Calculated properties

compound & space group & system & method & remark & result \\
\hline
NbAl3 & I4/mmm & F migration by the interstitial mechanism, in the fastest direction, within the (001) plane, under 1 bar each of HF and H2, as if the solution stayed dilute and no compound formed & r²SCAN+rVV10 + harmonic transition-state theory on rescaled r²SCAN geometries and vibrations & not checked against measurements; a lower path may have been missed; the barrier differs much at the rougher settings that chose the path & base-10 logarithm of the permeability in atoms per meter per second at 100 °C -15.0; base-10 logarithm of the permeability in atoms per meter per second at 400 °C -0.3; base-10 logarithm of the permeability in atoms per meter per second at 800 °C 6.6 \\
amorphous In-Ga-Zn oxide (In:Ga:Zn = 5:1:6) & - & O atom (neighbours Zn at 1.90 Å (which has 4 O), Zn at 1.91 Å (4 O), Zn at 1.98 Å (4 O)), defect-free, quenched sample 3 & HSE06 ΔSCF on r²SCAN geometries & not checked against measurements; a learned potential made the glass & core-electron binding energy shift ΔCEBE of O 1s from the O mean in the defect-free film 0.12 eV \\
amorphous Ga-Zn mixed oxide with a molar Ga-to-Zn ratio of 1:5 & - & O atom (bonded to 1 Ga and 2 Zn; 3.91 Å from the defect) at an O vacancy (charge +2; the missing O was bonded to 1 Ga and 2 Zn; nearest metals Zn at 2.0 Å, Ga at 2.0 Å, Zn at 2.5 Å, Zn at 3.2 Å and Ga at 3.2 Å) & r²SCAN & not checked against measurements; a learned potential made the glass; without the cell's charged background, about 0.2 eV higher per unit of positive charge; with the core hole its sign may differ & initial-state contribution to the O 1s binding energy shift from the average over O atoms in the defect-free film 0.06 eV; O 1s binding energy shift in the initial-state approximation, relative to the same atom without the defect 0.04 eV \\
amorphous SiO₂ with 4.1 OH per 100 Å² of surface & - & methoxytrimethylsilane adsorbed, supercell area 1.45 nm², p_gas = 10 Pa & transition-state theory on optB88-vdW//r²SCAN+rVV10 & not checked against measurements; one patch of a glass that a learned potential made; the slab has a lower form & log10 of the equilibrium fractional coverage of the molecular (non-dissociated) precursor state at 250 °C, ignoring its reactions -2.8 \\
t-phase Hf₀.₅Zr₀.₅O₂ (P42/nmc) with 9.38% Zn (cation-site basis) and 4.69% compensating O vacancies (O-site basis) & - & zero external stress, random alloy modelled by one Zr₁₅Hf₁₄Zn₃O₆₁ SQS & r²SCAN+rVV10 & the tetragonal cell is distorted, and is tetragonal only on average & ECN of Zn 4.1; average bond length of Zn 2.014 angstrom; ECN of Hf 6.6; average bond length of Hf 2.129 angstrom; ECN of Zr 6.6; average bond length of Zr 2.143 angstrom \\
amorphous Si₄₄O₆₆ (SiOₓ, x = 1.5) & - & reaction Si-Si + H2O → Si-OH + H-Si of one molecule with one Si-Si bond, bond with the minimum transition-state energy among those sampled & r²SCAN on r²SCAN+rVV10 geometries & barely checked against measurements; the glass is a bond-switching model; probably about 0.2 eV too low, to judge by coupled cluster on molecules & reaction barrier measured from the molecule's most stable state beside the bond 1.35 eV \\
P42/nmc-phase Hf₀.₅Zr₀.₅O₂ (tetragonal) & - & film constrained in plane to the (001) net of the polar phase, biaxially strained by -1%, own lowest-energy orientation, alloy modeled by one Hf₁₆Zr₁₆O₆₄ SQS & HSE06 on r²SCAN+rVV10 geometries & not checked against measurements & calculated bandgap energy 5.96 eV \\
pristine, atomically flat Cu(332) surface of fcc Cu & - & (1×1) slab & r²SCAN & - & Δd12 -18.6 % \\
amorphous In-Ga mixed oxide with a molar In-to-Ga ratio of 2:1 & - & O atom (of a hydroxyl; neighbours Ga at 1.83 Å (which has 4 O), In at 2.16 Å (6 O); H at 0.979 Å; 0.98 Å from the defect) at interstitial H (charge -1; as a hydroxyl; nearest metals Ga at 2.3 Å, In at 2.6 Å, Ga at 2.7 Å, In at 3.0 Å and Ga at 3.5 Å) & HSE06 ΔSCF on r²SCAN geometries & a learned potential made the glass; it may ionize in a larger cell; metals trap two of the electrons, and in HSE06 such forms are almost never as stable as charge +1; includes a lasting rearrangement of the glass; without the cell's charged background, about 0.2 eV higher per unit of positive charge & core-electron binding energy shift ΔCEBE of O 1s from the O mean in the defect-free film 2.10 eV \\
unsupported (111) nanosheet comprising 5 cationic layers of orthorhombic Pca21-HfO₂ & - & polar direction c, strained +3% along both in-plane directions, no surface passivation & one-shot HSE06 on r²SCAN+rVV10 orbitals and geometries & not checked against measurements; the k-mesh can miss a band edge & ionization potential of the positively poled surface 6.89 eV; IP (P⁻ surface) 7.70 eV; P+ surface electron affinity 2.00 eV; electron affinity of the negative polar surface 2.81 eV; calculated bandgap energy (counting any surface states) 4.89 eV \\
adsorbate-free rutile-type TiO₂(110) & - & reaction Ti(CF3COO)* + CF3COOH(g) → Ti(CF3COO)2* + H* (on O) at a top Ti atom (originally bonded to 5 O), 1.15 nm² surface cell & HSE06-D3(BJ)//r²SCAN+rVV10 & not checked against measurements; a state may be metastable; sensitive to the slab's thickness & energy change on ligand uptake -0.82 eV \\
bare ruthenium(0001) & - & RuO4 adsorbed on a full inhibitor layer of 1,2,4-triazole (bound by triazole → C2H3N3*; 3.8 per nm²), 1.57 nm² supercell & r²SCAN+rVV10 & not checked against measurements & energy of molecular adsorption, with negative values meaning bound -2.91 eV \\
clean (110) surface of tungsten & - & surface W atom (bonded to 10 W, and to F of the adsorbate; level with the adsorbate-free surface's top heavy atom; one of 4 alike) beside the adsorbed product of the step WF6 → WF5* + F*, surface coverage 0.88 nm⁻² & r²SCAN ΔSCF on r²SCAN+rVV10 geometries & its lab check passed, but had no case like this; the product may have lower forms & W 4f7/2 BE (vs. EF, one-point calibration to experiment) 31.42 eV; W 4f7/2 BE shift from the substrate signal 0.03 eV; W 4f7/2 CLS in the initial-state approximation, relative to the substrate peak 0.21 eV; W 4f7/2 core-level shift from the substrate line (final-state part only) -0.18 eV \\
a-In–Ga–Zn–O with cation ratio In:Ga:Zn = 3:1:1 & - & In atom (bonded to 5 O and 1 H; to 6 O without the defect; 2.22 Å from the defect) at an O vacancy holding one H (charge +1; as H on metal; the missing O was bonded to 3 In; nearest metals In at 2.0 Å, In at 2.1 Å, In at 2.2 Å, In at 3.2 Å and Ga at 3.6 Å) & r²SCAN & such values missed their lab check, which had only other elements; a learned potential made the glass & C_Q(¹¹⁵In) -339 MHz; η (EFG) 0.75 \\
gas-phase dissociation CH2=CHCN⁻ → CHCHCN + H⁻ & - & parent molecule: acrylonitrile & ωB97M-V//ωB97X-D3(BJ) & not checked against measurements; more diffuse functions might bind the anion more; the ion is at best metastable; a dipole-bound anion wouldn't show in this basis & fragmentation energy at 0 K 4.05 eV \\
the gas-phase dissociation CHFBrI → CHFI + Br & - & - & r²SCAN-D4//ωB97X-D3(BJ) & not checked against measurements & bond dissociation energy (BDE) at 0 K 2.64 eV \\
HfSe₂/HfSe₂ bilayer in AbC CbA registry with the top layer rotated in plane by 180° & - & at 1 GPa vertical pressure, sites listed from the bottom up, capitals for anions & optB86b-vdW & not checked against measurements; sensitive to the choice of valence shells & stacking energy (enthalpy) referenced to AbC AcB 105.05 meV per unit cell; interlayer gap Δz between the interfacial atomic planes 3.467 angstrom \\
am-InGaZnO₄ & - & O atom (bonded to 3 In; 3.04 Å from the defect) at an O vacancy holding one H (charge +1; as H on metal; the missing O was bonded to 2 In and 1 Ga; nearest metals Ga at 1.9 Å, In at 2.1 Å, In at 2.7 Å, In at 3.5 Å and In at 3.6 Å) & LAK on r²SCAN geometries & such values missed their lab check; a learned potential made the glass & ¹⁷O quadrupole coupling C_Q (eQV_zz/h) 5.36 MHz \\
TiSi₂ & Fddd & chlorine displaced off-center from the titanium lattice site, axes labelled so that c > b > a & r²SCAN & - & point-defect relaxation volume from a 192-site supercell calculation 12.1 Å³; nearest defect atom–Si distance 2.29 angstrom; off-center displacement of the Cl defect atom 1.03 angstrom; Q_Bader(Cl), defect atom -0.89 e \\
amorphous Si2N2O with 1.7 NH2, 3.4 OH and 3.4 NH per nm² & - & etch step (*N)(*O)2SiF + HF(g) → (*O)2SiF2 + *NH (HF breaking the Si-N back bond, with a neighbouring group of the surface as the proton's relay), at the Si that starts bonded to F at 1.59, O at 1.62, O at 1.62 and N at 1.70 Å, whose 1.70 Å bond breaks, 1.18 nm² cell & HSE06-D3(BJ)//r²SCAN+rVV10 & one patch of a glass that a learned potential made; one site of one small amorphous model; the surface is metastable, as it has a lower form & calculated energy gap Eg of the thin slab with its surface states prior to the reaction 5.28 eV; slab valence band maximum (VBM) including surface states, relative to vacuum, before reaction -6.67 eV; slab LUMO energy vs. vacuum before the reaction step -1.39 eV \\
O dangling bond (backed by one Si) near the interface of SiO2 on Si0.75Ge0.25(110) strained to Si & - & 5.8 Å into the a-SiO₂ from interface 1 & r²SCAN & one site in one model; shallow levels aren't counted & charge state with the lowest formation energy at every Fermi level in the Si₀.₇₅Ge₀.₂₅ gap -1 e \\
interstitial H near the SiO₂/Si(110) interface & - & 5.2 Å inside a-SiO₂ from interface 2, coordinated by 1 O (q = +1) or 1 Si (q = -1) & HSE & one site in one model; a metastable level; a lower state of another sort isn't counted; its depth differs with its charge; this method missed its lab check; includes rebonding & ΔQ (0/-1) 6.8 amu^½ Å \\
amorphous Ga2O3 & - & O atom (neighbours Ga at 1.83 Å (which has 4 O), Ga at 1.84 Å (4 O), Ga at 1.89 Å (3 O); 2.89 Å from the defect) at an O vacancy (charge +1; the missing O was bonded to 3 Ga; nearest metals Ga at 1.8 Å, Ga at 1.8 Å, Ga at 2.8 Å, Ga at 3.1 Å and Ga at 3.6 Å) & LAK on r²SCAN geometries & a learned potential made the glass; this form is never the stable one in HSE06 & s-like net spin within the atom's PAW radius 0.009 electrons; p spin population ρp inside the atom's PAW sphere 0.048 electrons \\
unsupported (011) nanosheet comprising 8 cationic layers of orthorhombic Pca21-Hf₀.₅Zr₀.₅O₂ & - & c as the polar axis, Hf layers alternating with Zr layers, 37 Å² surface cell with 2 H₂O added to each side and 1 H⁺ removed from the positive side and placed on the negative side & r²SCAN+rVV10 & not checked against measurements & mid-film polar off-centering as a proportion of bulk, measured along the bulk off-centering direction 105 %; magnitude of the in-plane relative cation–anion displacement in the middle of the slab 0.205 angstrom; out-of-plane cation displacement relative to the anions at the slab centre (towards the positive face) 0.221 angstrom \\
a-Al₂O₃ functionalized with OH at 7.2 groups/nm² & - & O atom (bonded to C and Ti, and to Al of the surface) of intact adsorbed Ti(OMe)4, surface coverage 0.90 nm⁻² & r²SCAN ΔSCF on r²SCAN+rVV10 geometries & not checked against measurements; one small patch, and a learned potential made the glass; the surface is metastable, as it has a lower form & core-level O 1s binding-energy shift (relative to O bonded to C and Ti in gaseous Ti(OMe)4) 0.70 eV; initial-state part of the O 1s shift (relative to O bonded to C and Ti in gaseous Ti(OMe)4) 1.34 eV; final-state (screening) part of the O 1s shift (relative to O bonded to C and Ti in gaseous Ti(OMe)4) -0.64 eV \\
the gas-phase dissociation InF2⁻ → InF + F⁻ & - & - & ωB97M-V//ωB97X-D3(BJ) & not checked against measurements & fragmentation energy at 0 K 2.38 eV \\
bare molybdenum(110) & - & reaction [O]* + MoO2Cl2 → Cl* + [O]MoO2Cl* at a full inhibitor layer of pivalic acid (bound by tBuCOOH → C5H9O* + O* + ½ H2; 2.6 per nm²), supercell area 1.54 nm², p_gas = 10 Pa & transition-state theory on r²SCAN+rVV10 & not checked against measurements; from a constrained structure, not a true saddle; the product can fall back, so it assumes a further step that takes 1 s; the top may be a constrained point on the way into the layer; with estimated vibrations & log10 of the net turnover frequency in s⁻¹ at 250 °C, neglecting competing reactions -1.7; log10 of the net turnover frequency in s⁻¹ at 400 °C, neglecting competing reactions -4.5; log10 of the net turnover frequency in s⁻¹ at 550 °C, neglecting competing reactions -6.3 \\
4 ML WSe₂ with layer sequence (AbA)(BcB)(CaC)(AbA) & - & anions in capital letters, lowest plane first, gate-doped equally from both sides, carrier distribution at 300 K, atoms not allowed to move & rev-vdW-DF2 with spin-orbit coupling & not checked against measurements & fraction of carriers in layer 3 from the bottom at an electron density of 1×10¹³ cm⁻² 0.24; fraction of carriers in layer 4 from the bottom at an electron density of 1×10¹³ cm⁻² 0.08; fraction of carriers in layer 1 from the bottom at an electron density of 3×10¹³ cm⁻² 0.31; fraction of carriers in layer 2 from the bottom at an electron density of 3×10¹³ cm⁻² 0.30; fraction of carriers in layer 3 from the bottom at an electron density of 3×10¹³ cm⁻² 0.24; fraction of carriers in layer 4 from the bottom at an electron density of 3×10¹³ cm⁻² 0.15 \\
diamond cubic Si & - & vacancy next to Li at an interstitial site, total magnetization (μB): 3 for q = 0, 2 for q = -1 & DD-r²SCAN & the spin is unsure; such values missed their lab check & emission bandwidth at 0 K for hole capture by a center of charge -1 0.11 eV \\
gas-phase reaction [Zn(iPr)2]2 → 2 Zn(iPr)2 & - & - & PBE0-D3(BJ) & not checked against measurements; the dimer is a loose pair & dissociation enthalpy ΔH at 298 K 30.8 kJ/mol; ΔS of reaction at T = 298 K and p = 1 bar 190 J/(mol K) \\
an extra Mo atom in fluorosilicate glass (SiOF) with 7% F & - & charge +3, Fermi level at mid-gap, mean over cells' lowest sites & r²SCAN+rVV10 on r²SCAN geometries & not checked against measurements; the glass is a bond-switching model & formation energy in the Mo-rich limit (bulk Mo reference) 8.32 eV; insertion energy relative to an isolated Mo atom 2.33 eV \\
gaseous RuCl(NH2)⁺ & - & quartet, cation of: amidochlororuthenium & ωB97X-D3(BJ) & - & Hirshfeld atomic charge of Ru 0.85 e; Hirshfeld atomic charge of Cl 0.00 e; Hirshfeld fragment charge of the amide (NH2) ligand 0.14 e; net Hirshfeld spin population at the Ru site 2.49; net Hirshfeld spin population at the Cl site 0.33; amido ligand spin population (Hirshfeld) 0.18 \\